{"compound": "(110)-oriented Al2SiS surface", "space_group": "I-42d", "system": "15.7 Å thick layer", "method": "DFT (PBEsol)", "surface formation energy [J/m^2]": 0.79}
{"compound": "(010)-oriented Y3Cu4Zn2 surface", "space_group": "C2/m", "system": "6.4 Å thick layer", "method": "DFT (LDA)", "remark": "doubtful: it includes the strain energy of another functional's geometry", "surface formation energy [J/m^2]": 1.52}
{"compound": "(100)-oriented Y2Ni2Cu3 surface", "space_group": "C2/m", "system": "13.2 Å thick layer", "method": "SevenNet-l3i5 (machine-learned potential)", "surface formation energy [J/m^2]": 0.96}
{"compound": "(10-10)-oriented Sc3ZnGa3Ge2 surface", "space_group": "P-62m", "system": "17.6 Å thick layer", "method": "DFT (PBEsol)", "surface formation energy [J/m^2]": 1.15}
{"compound": "(10-10)-oriented Sc3RhIn3Sn2 surface", "space_group": "P-62m", "system": "12.7 Å thick layer", "method": "r2SCAN+SOC", "remark": "doubtful: it includes the strain energy of another functional's geometry", "surface formation energy [J/m^2]": 0.81}
{"compound": "(010)-oriented FePd5 surface", "space_group": "Cmmm", "system": "11.4 Å thick layer", "method": "PET-OMat-S (machine-learned potential)", "surface formation energy [J/m^2]": 1.47}
{"compound": "(100)-oriented CaFeO3 surface", "space_group": "Pnma", "system": "7.9 Å thick layer", "method": "hybrid DFT (HSE06)", "remark": "doubtful: it includes the strain energy of another functional's geometry", "surface formation energy [J/m^2]": 0.73}
{"compound": "Ni3Cu2Al", "space_group": "P-3m1", "system": "(0001) surface, 18.5 Å film", "method": "DFT (r2SCAN)", "surface formation energy [J/m^2]": 2.13}
{"compound": "(010)-oriented Cu2HgIn2S5 surface", "space_group": "Cm", "system": "3.9 Å thick layer", "method": "r2SCAN+rVV10", "surface formation energy [J/m^2]": 0.51}
{"compound": "(100)-oriented SrCaMgAsSb surface", "space_group": "Cmc2_1", "system": "9.0 Å thick layer", "method": "DFT (LDA)", "remark": "doubtful: it includes the strain energy of another functional's geometry", "surface formation energy [J/m^2]": 0.92}
{"compound": "(100)-oriented LaRhNP surface", "space_group": "P4/nmm", "system": "3.9 Å thick layer", "method": "DFT (PBEsol)", "surface formation energy [J/m^2]": 1.34}
{"compound": "(110)-oriented AuZn4Ga surface", "space_group": "P4/mmm", "system": "4.8 Å thick layer", "method": "hybrid DFT (HSE06)", "remark": "doubtful: it includes the strain energy of another functional's geometry", "surface formation energy [J/m^2]": 0.48}
{"compound": "(11-20)-oriented MgCd4S3Se2 surface", "space_group": "R3m", "system": "6.3 Å thick layer", "method": "MS0", "remark": "doubtful: it includes the strain energy of another functional's geometry", "surface formation energy [J/m^2]": 0.42}
{"compound": "(010)-oriented Au6Ag2Ge surface", "space_group": "Cmmm", "system": "14.1 Å thick layer", "method": "DFT (r2SCAN)", "surface formation energy [J/m^2]": 0.98}
{"compound": "(001)-oriented NaSnF2Cl surface", "space_group": "P2_1/m", "system": "7.7 Å thick layer", "method": "vdW-DF3-opt2", "remark": "doubtful: it includes the strain energy of another functional's geometry", "surface formation energy [J/m^2]": 0.22}
{"compound": "Ag2SbF8", "space_group": "C2/m", "system": "(010) surface, 7.7 Å film", "method": "hybrid DFT (HSE06)", "remark": "doubtful: it includes the strain energy of another functional's geometry", "surface formation energy [J/m^2]": 0.09}
{"compound": "(11-20)-oriented FrKCl2 surface", "space_group": "R-3m", "system": "4.7 Å thick layer", "method": "hybrid DFT (HSE06)", "surface formation energy [J/m^2]": 0.15}
{"compound": "HgZn3SSe3", "space_group": "Cm", "system": "(010) surface, 8.0 Å film", "method": "DFT (PBEsol)", "surface formation energy [J/m^2]": 0.34}
{"compound": "(001)-oriented NaSO4 surface", "space_group": "P-1", "system": "11.5 Å thick layer", "method": "DFT (PBEsol)", "surface formation energy [J/m^2]": 0.21}
{"compound": "(110)-oriented Be2SeTe surface", "space_group": "I-42d", "system": "5.7 Å thick layer", "method": "WC", "remark": "doubtful: it includes the strain energy of another functional's geometry", "surface formation energy [J/m^2]": 0.74}
{"compound": "(010)-oriented ScCr2Te4 surface", "space_group": "C2/m", "system": "9.9 Å thick layer", "method": "MACE-MPA-0 (machine-learned potential)", "surface formation energy [J/m^2]": 0.55}
{"compound": "(11-20)-oriented LaZnSi surface", "space_group": "P6_3/mmc", "system": "4.2 Å thick layer", "method": "HSE12s", "remark": "doubtful: it includes the strain energy of another functional's geometry", "surface formation energy [J/m^2]": 1.24}
{"compound": "(11-20)-oriented Ba2SnTe3 surface", "space_group": "P-3m1", "system": "11.9 Å thick layer", "method": "r2SCAN+SOC", "remark": "doubtful: it includes the strain energy of another functional's geometry", "surface formation energy [J/m^2]": 0.44}
{"compound": "(010)-oriented NiSiSe surface", "space_group": "Pca2_1", "system": "11.4 Å thick layer", "method": "PET-OMat-S (machine-learned potential)", "surface formation energy [J/m^2]": 0.55}